First-principles data

According to r2SCAN+rVV10, Fd-3m LiGa(110) on P3m1 CuScS2(11-20) (remark: this method failed a lab check: work of separation) has a work of separation of 1.17 J/m². According to r2SCAN with HSE06 band edges, crystalline Al3Cr on amorphous HfO2 (remark: a learned potential made the glass; doubtful) has a hole barrier of 4.209 eV. According to r2SCAN+rVV10, P4/nmm BaHCl(001) on F-43m AlSb(100) has a work of separation of 0.51 J/m², a shortest distance across of 2.41 Å and an interface dipole of -1.20 eV. According to r2SCAN+rVV10 with HSE06 band edges, the Im-3m Ra(100)/P-3m1 La2O3(01-11) interface (remark: this method failed a lab check: a barrier's change between two metals on one substrate) has an electron barrier of 0.99 eV and a hole barrier of 4.28 eV. According to r2SCAN+rVV10, the Mo(110)/PbF2(110) (fluorite structure) interface has a spacing of 2.19 Å. According to r2SCAN+rVV10, Im-3m Nb(110) deposited on Cm AlGa3N4(010) [wurtzite (11-20)] (remark: this method failed a lab check: work of separation) has a work of separation of 2.86 J/m². According to a dielectric-dependent hybrid+SOC, the interface of LaScO3 with KTaO3 on KTaO3(001) has a hole barrier from the first layer into the second of 0.128 eV, a computed first layer's gap of 6.200 eV and a computed second layer's gap of 3.775 eV. According to HSE06+SOC, In0.8125Ga0.1875As/In0.3125Ga0.6875As on AlAs0.5625Sb0.4375(001) has an electron barrier from the first layer into the second of 0.147 eV, a hole barrier from the first layer into the second of 0.021 eV, a computed first layer's gap of 0.423 eV and a computed second layer's gap of 0.591 eV. According to DFT-r2SCAN, GaN covered by a-Zr0.6Al0.4O1.1N0.47 (remark: a learned potential made the glass) has an insulator density of 4.588 g/cm³ and an insulator's optical permittivity of 4.735. At the dielectric-dependent PBE0 level, ML WSe2 covered by a-Ti0.6Ca0.4O1.6 (remark: a learned potential made the glass; this method failed its lab check) shows a computed insulator gap of 5.488 eV. At the HSE06 with r2SCAN's spin-orbit shift level, a WSeTe/WTeS heterobilayer shows a computed lower sheet's gap of 1.649 eV and a computed upper sheet's gap of 1.493 eV. According to r2SCAN+rVV10, Pm-3m SrZrO3(100) on P41212 TeO2(101) has a work of separation of 1.28 J/m², a shortest distance across of 2.00 Å and an interface dipole of -0.64 eV.